Computed values

When the reaction Pb (adatom) + Ge (top layer) → Pb (top layer) + Ge (adatom) (incorporation of an adatom) on adsorbate-free Ge(001)-(2×1) (lateral cell area of 2.56 nm²) is calculated with r²SCAN+rVV10, the average distance from the Pb adatom to its bonded host neighbors is 2.86 Å and the mean bond length ⟨d(Pb–host)⟩ for Pb in the first surface layer is 2.83 Å.